Calculated properties

Q: What does r2SCAN+rVV10 give for the (301) surface of NaGaTe2 (I4/mcm)?
A: The surface energy γ is 0.37 J m⁻².

Q: What does DFT-r2SCAN give for the (02-21) surface of In(OH)3 (R-3)?
A: The surface energy γ is 0.82 J m⁻².

Q: What does DFT-r2SCAN give for La$_8$O$_{26}$Si$_5$Sr$_2$Zr(100) surface (P1) (remark: may be polar)?
A: The surface energy γ is 1.63 J m⁻².

Task: estimate the DFT-r2SCAN result for AlO$_5$Ti$_2$(023) surface (Cmcm).
Answer: surface energy γ 0.95 J m⁻²